At the GGA-PBEsol level, PbGe₅ (space group P2₁) shows a formation energy of 0.18 eV per atom. According to r2SCAN meta-GGA, In5AlP6 (space group Cm) has a formation energy of -0.42 eV per atom. At the GGA-PBEsol level, ordered Sn₀.₅Si₀.₅O₂ (space group P2₁) shows a formation energy of -2.14 eV per atom. At the r2SCAN meta-GGA level, W₃Ge₂Si₄ (space group Cm) shows a formation energy of -0.14 eV per atom.